First-principles data

Task: estimate the DD-r2SCAN + one-dimensional multiphonon theory with HSE06 coupling result for a Se-on-O substitution (SeO) in alpha-Al₂O₃ (R3̄c, #167) (M_tot = 1 μ_B at q = +3, M_tot = 0 μ_B at q = +2, metastable state at q = +3) (remark: one charge is never the lowest (negative U); the repulsion is overstated; such values missed their lab check badly, and real capture can be far faster).
Answer: direct MPE hole capture cross section at 300 K (initial charge +2) 7.7e-21 cm²

Q: What does HSE06 + one-dimensional multiphonon theory give for the complex formed by an O vacancy and an Al-on-Zn substitution (VO–AlZn) in monoclinic InGaZnO₄ (P2/m, #10) (cation-ordered model, O sublattice site surrounded by 2 Ga + 2 Zn at 2.03 Å on average, spin moment 1 μB at charge +2 and 0 μB at charge +1, higher-energy local minimum at charge +2) (remark: one charge is never the lowest (negative U); the pair isn't bound at some charges; from an extrapolated curve; near or past the s-wave limit, so it only shows fast capture; such values missed their lab check badly, and real capture can be far faster)?
A: The electron capture cross section by direct multiphonon emission at 300 K for the defect in charge state +2 is 3.5e-12 cm², the electron capture cross section by direct multiphonon emission at 150 K for the defect in charge state +2 is 5.7e-12 cm², the electron capture cross section by direct multiphonon emission at 450 K for the defect in charge state +2 is 2.6e-12 cm², the direct multiphonon rate coefficient for electron capture at T = 300 K into the defect with initial charge q = +2 is 8.2e-05 cm³/s and the E_a of the electron capture cross section around 300 K, defect initially in charge state +2 is -0.02 eV.

Q: What does HSE06 + one-dimensional multiphonon theory give for the complex formed by H at an interstitial site and C on the Si site (Hᵢ–C_Si) in 4H-SiC (Si_k site, net magnetic moment 1 μB when the charge is 0 and 0 μB when it is -1) (remark: such values missed their lab check badly, and real capture can be far faster)?
A: The electron capture cross section by direct multiphonon emission at 300 K for the defect in charge state 0 is 3e-14 cm², the electron capture cross section by direct multiphonon emission at 150 K for the defect in charge state 0 is 4.2e-14 cm², the electron capture cross section by direct multiphonon emission at 450 K for the defect in charge state 0 is 2.5e-14 cm², the direct multiphonon rate coefficient for electron capture at T = 300 K into the defect with initial charge q = 0 is 5.9e-07 cm³/s and the E_a of the electron capture cross section around 300 K, defect initially in charge state 0 is -0.01 eV.

Task: estimate the r2SCAN + one-dimensional multiphonon theory with HSE06 coupling result for a N-on-O substitution (NO) in monoclinic HfO₂ (P2₁/c, #14) (3-fold Hf-coordinated O site, mean distance 2.08 Å, total magnetic moment 1 μB for q = +2 and 0 μB for q = +1, metastable configuration for q = +2) (remark: one charge is never the lowest (negative U); the host also self-traps holes; from an extrapolated curve; such values missed their lab check badly, and real capture can be far faster).
Answer: direct MPE hole capture cross section at 300 K (initial charge +1) 6.9e-18 cm²

Q: What does HSE06 + one-dimensional multiphonon theory give for the complex formed by C at an interstitial site and a substitutional As atom (Cᵢ–As_Si) in Si-I (net magnetization 1 μB (q = 0), 0 μB (q = -1)) (remark: it has rearranged away from the named sites; other routes probably dominate; such values missed their lab check badly, and real capture can be far faster)?
A: The electron capture cross section by direct multiphonon emission at 300 K for the defect in charge state 0 is 3.6e-16 cm², the electron capture cross section by direct multiphonon emission at 150 K for the defect in charge state 0 is 1.8e-16 cm², the electron capture cross section by direct multiphonon emission at 450 K for the defect in charge state 0 is 6.3e-16 cm², the direct multiphonon rate coefficient for electron capture at T = 300 K into the defect with initial charge q = 0 is 7.5e-09 cm³/s and the E_a of the electron capture cross section around 300 K, defect initially in charge state 0 is 0.04 eV.

Task: estimate the DD-r2SCAN + one-dimensional multiphonon theory with HSE06 coupling result for a Ga self-interstitial (Gaᵢ) in β-Ga₂O₃ (net magnetization 1 μB (q = +2), 0 μB (q = +1)) (remark: one charge is never the lowest (negative U); from an extrapolated curve; near or past the s-wave limit, so it only shows fast capture; such values missed their lab check badly, and real capture can be far faster).
Answer: electron capture cross section by direct multiphonon emission at 300 K for the defect in charge state +2 9.3e-12 cm²

Task: estimate the r2SCAN + one-dimensional multiphonon theory with HSE06 coupling result for C on N's site in beta-Si3N4 (P63/m) (on the N site with 3 Si neighbours at a mean 1.73 Å, net spin 0 μB at charge +1 and 1 μB at charge 0) (remark: a lower electronic state was found; one vibration describes it poorly; such values missed their lab check badly, and real capture can be far faster).
Answer: direct MPE hole capture cross section at 300 K (initial charge 0) 6.7e-17 cm²

Q: What does DD-r2SCAN + one-dimensional multiphonon theory with HSE06 coupling give for Sc on Ga's site next to a vacancy of Ga in wurtzite GaN (P63mc) (net spin 2 μB at charge -1 and 1 μB at charge -2) (remark: from an extrapolated curve; such values missed their lab check badly, and real capture can be far faster)?
A: The electron capture cross section by direct multiphonon emission at 300 K for the defect in charge state -1 is 1.4e-21 cm².

Task: estimate the r2SCAN + one-dimensional multiphonon theory with HSE06 coupling result for a substitutional Ta atom (TaGe) in diamond-cubic Ge (Fd3̄m, #227) (net magnetization 1 μB (q = 0), 2 μB (q = -1)) (remark: other routes probably dominate; such values missed their lab check badly, and real capture can be far faster).
Answer: electron capture cross section by direct multiphonon emission at 300 K for the defect in charge state 0 6.6e-24 cm²

Task: estimate the r2SCAN + one-dimensional multiphonon theory with HSE06 coupling result for Zn at an interstitial site (Znᵢ) in zincblende Si₀.₅Ge₀.₅ (ordered alloy, total magnetic moment 1 μB for q = +1 and 0 μB for q = 0) (remark: other routes probably dominate; such values missed their lab check badly, and real capture can be far faster).
Answer: direct MPE hole capture cross section at 300 K (initial charge 0) 1.9e-22 cm²

Q: What does HISS + one-dimensional multiphonon theory with HSE06 coupling give for Te on O's site in monoclinic ZrO2 (P21/c) (on the O site with 3 Zr neighbours at a mean 2.09 Å, net spin 1 μB at charge +1 and 0 μB at charge 0) (remark: it has rearranged away from the named sites; one charge is never the lowest (negative U); other routes probably dominate; such values missed their lab check badly, and real capture can be far faster)?
A: The electron capture cross section by direct multiphonon emission at 300 K for the defect in charge state +1 is 9.7e-21 cm².

Task: estimate the HISS + one-dimensional multiphonon theory with HSE06 coupling result for a P vacancy (VP) in zincblende InP (net magnetization 1 μB (q = +2), 0 μB (q = +1)) (remark: one charge is never the lowest (negative U); one vibration describes it poorly; such values missed their lab check badly, and real capture can be far faster).
Answer: direct MPE hole capture cross section at 300 K (initial charge +1) 3e-17 cm²

Q: What does DD-r2SCAN + one-dimensional multiphonon theory with HSE06 coupling give for Rh on Zn's site in wurtzite ZnO (P63mc) (net spin 1 μB at charge +2 and 2 μB at charge +1) (remark: from an extrapolated curve; other routes probably dominate; such values missed their lab check badly, and real capture can be far faster)?
A: The electron capture cross section by direct multiphonon emission at 300 K for the defect in charge state +2 is 6e-18 cm².

Q: What does r2SCAN + one-dimensional multiphonon theory with HSE06 coupling give for Co on Hf's site in HfZrO4 (Pc) (net spin 3 μB at charge -2 and 2 μB at charge -3) (remark: a real capture probably passes through an excited state; from an extrapolated curve; other routes probably dominate; such values missed their lab check badly, and real capture can be far faster)?
A: The electron capture cross section by direct multiphonon emission at 300 K for the defect in charge state -2 is 2.1e-22 cm².

Q: What does DD-r2SCAN + one-dimensional multiphonon theory with HSE06 coupling give for Ir on Si's site in α-quartz SiO2 (P3221) (net spin 2 μB at charge -1 and 1 μB at charge -2) (remark: from an extrapolated curve; the repulsion is overstated; such values missed their lab check badly, and real capture can be far faster)?
A: The electron capture cross section by direct multiphonon emission at 300 K for the defect in charge state -1 is 7.5e-23 cm².

Task: estimate the HSE06 + one-dimensional multiphonon theory result for Ni on C's site in C (Fd-3m) (net spin 0 μB at charge +2 and 1 μB at charge +1) (remark: such values missed their lab check badly, and real capture can be far faster).
Answer: direct MPE hole capture cross section at 300 K (initial charge +1) 4.4e-18 cm², direct MPE hole capture cross section at 150 K (initial charge +1) 6.2e-19 cm², direct MPE hole capture cross section at 450 K (initial charge +1) 9.7e-18 cm², C_p (300 K, direct multiphonon capture, defect charge q = +1 before capture) 6.5e-11 cm³/s and E_a of the hole-capture cross-section σ_p(T) around 300 K (initial charge state q = +1) 0.06 eV

Q: What does HISS + one-dimensional multiphonon theory with HSE06 coupling give for a Zn-on-Al substitution (ZnAl) in 2H-AlN (net magnetization 1 μB (q = 0), 0 μB (q = -1)) (remark: from an extrapolated curve; near or past the s-wave limit, so it only shows fast capture; such values missed their lab check badly, and real capture can be far faster)?
A: The direct MPE hole capture cross section at 300 K (initial charge -1) is 2.5e-13 cm².

Task: estimate the HSE06 + one-dimensional multiphonon theory result for a Mn-on-La substitution (MnLa) in A-La₂O₃ (net magnetization 4 μB (q = 0), 5 μB (q = -1)) (remark: a lower electronic state was found; the carrier changes its orbital on the way; one vibration describes it poorly; the host also self-traps holes; from an extrapolated curve; near or past the s-wave limit, so it only shows fast capture; depends on where the coupling is taken; such values missed their lab check badly, and real capture can be far faster).
Answer: direct MPE hole capture cross section at 300 K (initial charge -1) 1.5e-13 cm², direct MPE hole capture cross section at 150 K (initial charge -1) 2.3e-13 cm², direct MPE hole capture cross section at 450 K (initial charge -1) 1.3e-13 cm², C_p (300 K, direct multiphonon capture, defect charge q = -1 before capture) 1.2e-06 cm³/s and E_a of the hole-capture cross-section σ_p(T) around 300 K (initial charge state q = -1) -0.01 eV